Simulation summary

formula  system  method  remark  result
gas-phase dissociative ionization e⁻ + YH(OEt)2 → YH(OEt) + OEt⁺ (rearranged) + 2 e⁻  -  PBE0-D3(BJ)//ωB97X-D3(BJ)  not checked against measurements  thermochemical threshold energy at 0 K 11.06 eV
a-HfO₂ slab with 6.7 surface OH per nm²  reaction SiMe2(nBu)(NMe2) → SiMe2(nBu)* + NMe2* (SiMe2(nBu)(NMe2) = butyl(dimethylamino)dimethylsilane), 1.19 nm² of surface per supercell  ωB97M-V//r2SCAN+rVV10  not checked against measurements; one patch of a glass that a learned potential made  reaction energy (from the separated reactants to the adsorbed products) 0.16 eV
bare tungsten(110)  reaction [C3H7O]* + HfCl4 → Cl* + [C3H7O]HfCl3 at a full inhibitor layer of isopropanol (bound by iPrOH → C3H7O* + ½ H2; 4.0 per nm²), 1.48 nm² of surface per supercell  optB88-vdW//r2SCAN+rVV10  not checked against measurements; the separated products may be too high  reaction energy (from the separated reactants to the separated products) -0.19 eV
H/Si(001)-(2×1) with one subsurface Sb atom under the active site  reaction H* + H* → H2(g) (recombinative desorption) at neighbouring atoms of two dimers in one row (Si-H and Si-H), slab model with a 2.36 nm² lateral cell  transition-state theory on rev-vdW-DF2//r2SCAN+rVV10  r2SCAN+rVV10 missed its lab check on barriers; its electronic state is in doubt  log10 of the rate constant of crossing the barrier in s⁻¹ (400 °C) 3.2; log10 of the rate constant of crossing the barrier in s⁻¹ (600 °C) 5.6; log10 of the rate constant of crossing the barrier in s⁻¹ (800 °C) 7.0; log10 of the rate constant of crossing the barrier in s⁻¹ (1000 °C) 8.0
gas-phase reaction RuO4 + SiCl(OSiH3)3 → RuO3(OSi(OSiH3)3)Cl  second reactant: a molecular model of a chloride; surface modeled: silica  transition-state theory with Eckart tunneling on PW6B95-D3(BJ)//ωB97X-D3(BJ)  not checked against measurements  log10 of the rate constant in cm³ molecule⁻¹ s⁻¹ (100 °C, high-pressure limit) -33.3; log10 of the rate constant in cm³ molecule⁻¹ s⁻¹ (200 °C, high-pressure limit) -29.6; log10 of the rate constant in cm³ molecule⁻¹ s⁻¹ (300 °C, high-pressure limit) -27.2; log10 of the rate constant in cm³ molecule⁻¹ s⁻¹ (400 °C, high-pressure limit) -25.4
low-density amorphous InGaZnO₄ (5.53 g/cm³)  random O atom, no defects introduced  LAK with a full core hole on r2SCAN geometries  such values missed their lab check; a learned potential made the glass  onset of the O K-edge absorption (where the cross-section reaches 0.25 Mb, with 1 eV broadening, calibrated to ZnO's measured peak, mean over 32 sites) 531.90 eV; onset of the O K-edge absorption (where the cross-section reaches 0.25 Mb, with 1 eV broadening, calibrated to ZnO's measured peak, lowest of 32 sites) 531.28 eV; onset of the O K-edge absorption (where the cross-section reaches 0.25 Mb, with 1 eV broadening, calibrated to ZnO's measured peak, highest of 32 sites) 532.63 eV; scatter (1σ) of the onset of the O K-edge absorption (over 32 sites) 0.43 eV; onset of the O K-edge absorption (where the cross-section reaches 0.25 Mb, with 1 eV broadening, calibrated to ZnO's measured peak, mean over the 4 sites where it's bonded to 2 In and 1 Ga) 531.82 eV; onset of the O K-edge absorption (where the cross-section reaches 0.25 Mb, with 1 eV broadening, calibrated to ZnO's measured peak, mean over the 3 sites where it's bonded to 2 In, 1 Ga and 1 Zn) 532.02 eV
amorphous Si3N4 with 4.3 NH2 and 4.3 NH per nm²  surface Si atom (bonded to 4 N; 3.5 Å below the adsorbate-free surface's top heavy atom) beside reacted InMe3 (split into C2H6In (on N) and CH3 (on Si)), coverage 0.86 per nm²  r2SCAN on r2SCAN+rVV10 geometries  one small patch, and a learned potential made the glass; the surface is metastable, as it has a lower form; other products may be lower  Bader charge of Si (ground state) 3.06 e; Bader charge of Si (with the core hole, counting its charge) 2.97 e
gaseous SnF3(OH)⁺  doublet, cation of: trifluoro(hydroxo)tin  ωB97X-D3(BJ)  -  Sn-F distance (center to ligand) 1.850 Å; Sn-O distance 2.201 Å; smallest F-Sn-F angle 118 degrees; largest F-Sn-F angle 120 degrees; smallest F-Sn-O angle 95 degrees; largest F-Sn-O angle 99 degrees
gaseous Ga(O2CH)3  name: tris(formato)gallium  ωB97M-V without VV10//ωB97X-D3(BJ)  -  dipole moment 0.00 D
N on O's site in amorphous Ga-Zn oxide (Ga:Zn = 2:1)  at an O site originally bonded to Ga at 1.84 Å, Ga at 1.86 Å, Ga at 1.87 Å  HISS  a learned potential made the glass; not checked against measurements, and a related check on crystals missed; one site in one model  reaction energy of filling the O vacancy (negative if favourable) (from ½N2, charge 0 when empty and -1 when filled, Fermi level at the conduction band minimum) -2.12 eV; reaction energy of filling the O vacancy (negative if favourable) (from ½N2, charge +2 when empty and -1 when filled, Fermi level at the conduction band minimum) -4.56 eV
amorphous In-Ga-Zn oxide (In:Ga:Zn = 2:1:3)  11 O atoms (those within 4 Å of the defect) at interstitial H (charge -1; as H on metal; nearest metals In at 1.7 Å, Ga at 2.6 Å, Zn at 2.7 Å, Ga at 2.8 Å and Zn at 3.1 Å)  DFT (r2SCAN)  not checked against measurements; a learned potential made the glass; usually not the lowest form at this charge; includes a lasting rearrangement of the glass; without the cell's charged background, about 0.2 eV higher per unit of positive charge  mean initial-state O 1s binding-energy shift (relative to the same atoms without the defect) 0.01 eV
dissociative electron attachment to gas-phase CoF yielding F⁻ and Co  -  r2SCAN-D4//ωB97X-D3(BJ)  not checked against measurements; a ground state's spin is unsure  thermochemical threshold energy at 0 K 1.41 eV